First-principles data

With r²SCAN+D4, we obtain for the (100) surface of perovskite LuGaO3 (Pnma) (11.0 Å film) an E_vac − E_VBM of 6.50 eV.
Calculations on Rh5Ge3 (Pbam) with SevenNet-0 (machine-learned potential) yield a formation energy from the elements of -0.50 eV atom⁻¹.
With BEEF-vdW, we obtain for Ti5Co3Al2 (P4/mmm) (remark: doubtful) a D(E) averaged from about 0.2 eV below to about 0.2 eV above E_F of 0.916 states/eV per atom, a near-E_F spin polarization of -4.69 % and a largest on-site spin moment of 0.613 μB.
Calculations on neutral argon in an interstitial position (Ar_i) in KAuHgS2 (P-1) (30-atom cell) with PBEsol yield a maximum host-atom displacement of 1.192 Å.
With HSE06, we obtain for the (110) surface of LiMgPtSb (F-43m) (9.1 Å film) a calculated band gap of 0.00 eV.
Calculations on a neutral missing aluminum atom (v_Al) (site 2 of 3) in Ti2Zn3Al3 (Pmmm) (32-atom cell, from the pure elements) with PBEsol yield a formation enthalpy of 2.19 eV.
With r²SCAN, we obtain for a (110) slab of GdRhSi (Pnma) (3.7 Å film) a net spin moment of 2.42 μB per atom.
Calculations on aluminum incorporated on the silicon sublattice (Al_Si) in Zr5Sn3Si (P6_3/mcm) (1 in 4) with r²SCAN yield a substitution energy E_sub of 0.99 eV.
Calculations on a neutral O vacancy in BaAu2O2 (I41/amd) (30-atom cell) with HSE06 yield an average outward breathing displacement of the defect's nearest neighbours of -0.179 Å and a maximum host-atom displacement of 0.316 Å.
With rev-vdW-DF2, we obtain for germanium incorporated on the silicon sublattice (Ge_Si) in UFe2CSi (Cmcm) (25% Ge) a D(E) averaged from about 0.4 eV below to about 0.4 eV above E_F of 1.334 states/eV per atom, a near-E_F spin polarization of 17.78 %, a cell spin magnetic moment of 3.172 μB and a largest on-site spin moment of 0.869 μB.
With HSE06, we obtain for a (0001)-oriented slab of Pd3Cu (about 9 Å thick, with Mn for the outermost Cu) a calculated band gap of 0.00 eV.
With LDA, we obtain for a sheet of HgSe (Pnma) (3 layers) an E_vac − E_VBM of 5.29 eV. As measured, HgSe (F-43m) has an ionisation energy of 5.8 eV (photoelectric threshold).
With TPSS, we obtain for indium incorporated on the germanium sublattice (In_Ge) (site 2 of 2) in SiGe2N4 (P2_1/m) (1 in 8) (remark: doubtful: the moment doesn't fit the electron count, so bands are partly filled on this k-mesh) a cell spin magnetic moment of 0.852 μB and a largest on-site spin moment of 0.197 μB.
Calculations on a neutral Te-on-Br antisite in Sr2TeBr2 (R-3m) (35-atom cell, from the pure elements) with r²SCAN+D4 yield a formation enthalpy of 3.11 eV.
Calculations on HgIrCl6 (C2) with r²SCAN+D3(BJ) yield a net spin moment of 0.12 μB per atom.
Calculations on neutral lithium in an interstitial position (Li_i) in Ca6GeO8 (Fm-3m) (30-atom cell) with HSE06 yield a calculated width of the largest electronic gap close to E_F of 2.375 eV, a calculated occupied-unoccupied gap of 0.790 eV, a cell spin magnetic moment of 1 μB and a largest on-site spin moment of 0.184 μB.